* Na2Cu2TiTe4 (space group C2/m, no. 12): r²SCAN+rVV10 formation enthalpy -0.67 eV per atom
* Li2Pd3Al (space group P-3m1): r²SCAN formation enthalpy -0.70 eV per atom
* YCu4Ga (space group Cmmm, no. 65): r²SCAN formation enthalpy -0.32 eV per atom
* ZrTiNi2Ge4 (space group P4mm): r²SCAN formation enthalpy -0.51 eV per atom
* terbium thiophosphate (space group I4_1/acd, no. 142): r²SCAN formation enthalpy -1.23 eV per atom
* Ca3As2F (space group C2/c): r²SCAN formation enthalpy -2.01 eV per atom
* Ca2Pd3As2 (space group C2/m, no. 12): r²SCAN formation enthalpy -0.87 eV per atom
* YCrSeO6 (space group P-31c): r²SCAN+U formation enthalpy -2.17 eV per atom
* Ba2SrReO6 (space group R-3): r²SCAN formation enthalpy -2.70 eV per atom
* Ba3AgBi2O9 (space group P-3m1, no. 164): r²SCAN formation enthalpy -1.78 eV per atom
* RhF3 (space group Pnma): r²SCAN formation enthalpy -1.79 eV per atom; vs experiment: RhF3 (R-3c): formation enthalpy -143.6 kcal/mol (298 K)
* Y7Pt2S2 (space group Imm2, no. 44): r²SCAN formation enthalpy -1.31 eV per atom
* Sc8Ge3Se4S (space group R-3m, no. 166): r²SCAN formation enthalpy -1.59 eV per atom
* La8Rh3IrAu4 (space group R-3m, no. 166): r²SCAN formation enthalpy -0.83 eV per atom
* Ca3CrN3 (space group P63/m): r²SCAN formation enthalpy -1.06 eV per atom
* Ca3Ga (space group P21/m): r²SCAN formation enthalpy -0.25 eV per atom
* C3H12N12O2 (space group P-1, no. 2): r²SCAN+rVV10 formation enthalpy -0.03 eV per atom
* LuSeF (space group Pnma): r²SCAN formation enthalpy -3.12 eV per atom
* LiAc2RuO6 (space group C2/m, no. 12): r²SCAN formation enthalpy -2.72 eV per atom
* BaZnSn2S6 (space group C2/c, no. 15): r²SCAN+rVV10 formation enthalpy -0.95 eV per atom
* CoRu2B2 (space group P4/mbm): r²SCAN formation enthalpy -0.18 eV per atom
* Mn3OF6 (space group P1, no. 1): r²SCAN+U formation enthalpy -2.64 eV per atom
* Rb2PuBr2Cl4 (space group C2/m): r²SCAN+U formation enthalpy -2.08 eV per atom
* Mg2ZrPt (space group Cmcm, no. 63): r²SCAN formation enthalpy -0.57 eV per atom